## uncovered (111) face of iridium, surface Ir atom (bonded to 9 Ir, and to Cl of the adsorbate; 0.1 Å above the adsorbate-free surface's top heavy atom; one of 2 alike) beside intact adsorbed TiCl4, coverage 0.98 per nm²
PBEsol ΔSCF on r²SCAN+rVV10 geometries results
remark: its lab check passed, but had no case like this
binding energy of the Ir 4f7/2 photoemission line (zero at the Fermi level, calibrated using one measured line): 60.61 eV
Ir 4f7/2 core-level shift with respect to the substrate line: -0.20 eV